Calculations on AuAg3Ti3 (Cmcm) with DFT (PBEsol) yield a formation energy of -0.16 eV/atom.

Calculations on CoLaGeN (P4/nmm) with DFT (r2SCAN) yield a formation energy of -0.87 eV/atom.

Calculations on ZnPd6La2 (P-3m1) with rev-vdW-DF2 (remark: doubtful: it includes the strain energy of another functional's geometry) yield a formation energy of -0.75 eV/atom.

With TPSS, we obtain for VHfO4 (I41md) (remark: doubtful: it includes the strain energy of another functional's geometry) a formation energy of -2.90 eV/atom.

Calculations on CrNbTe5 (P21/m) with DFT (r2SCAN) (remark: doubtful: it includes the strain energy of another functional's geometry) yield a formation energy of -0.40 eV/atom.

Calculations on GaFe (R-3m) with DFT (r2SCAN) yield a formation energy of -0.10 eV/atom.

Calculations on Cu5Pt7 (P4mm) with DFT (r2SCAN) yield a formation energy of -0.11 eV/atom.

With rev-vdW-DF2, we obtain for TaSn2VTe5Se3 (Pm) a formation energy of -0.31 eV/atom.

With DFT (LDA), we obtain for Zn3ScMg (Cmcm) (remark: doubtful: it includes the strain energy of another functional's geometry) a formation energy of -0.27 eV/atom.

With DFT (LDA), we obtain for Sc2IrO6 (P42/mnm) (remark: doubtful: it includes the strain energy of another functional's geometry) a formation energy of -2.56 eV/atom.

Calculations on Sb3Te2Se2 (C2/m) with OFR2 (remark: doubtful: it includes the strain energy of another functional's geometry) yield a formation energy of -0.12 eV/atom.

With PET-OMat-S (machine-learned potential), we obtain for B20 NiSi (P213) a formation energy of -0.40 eV/atom. In the lab, NiSi (Pnma) shows a formation enthalpy of -85.772 kJ/mol.

Calculations on Al12Cu4IrAgPt2 (Cm) with rev-vdW-DF2 (remark: doubtful: it includes the strain energy of another functional's geometry) yield a formation energy of -0.45 eV/atom.

With r2SCAN+D3(BJ), we obtain for Zn3CdS4 (R3m) a formation energy of -0.96 eV/atom.

With SevenNet-0 (machine-learned potential), we obtain for cobalt phosphoselenide (Pbca) a formation energy of -0.48 eV/atom.

With DFT (r2SCAN), we obtain for Pd4PtCu3Fe (Fmm2) a formation energy of -0.15 eV/atom.